Calculated properties

When a surface Ru atom (bonded to 9 Ru, and to Al of the adsorbate; level with the adsorbate-free surface's top heavy atom) beside intact adsorbed AlEt3 on pristine ruthenium (0001) substrate (adsorption density 0.99 nm⁻²) is calculated with r²SCAN ΔSCF on r²SCAN+rVV10 geometries (remark: its lab check passed, but had no case like this; partly dissociated, with a bond stretched by over 18%), the EB(Ru 3d5/2) (EF = 0, calibrated to one experimental line) is 279.53 eV, the ΔBE(Ru 3d5/2) vs. the substrate peak is -0.46 eV, the initial-state term of ΔEB(Ru 3d5/2) relative to the substrate line is -0.42 eV and the final-state relaxation term in BE(Ru 3d5/2) − BE(substrate Ru 3d5/2) is -0.04 eV.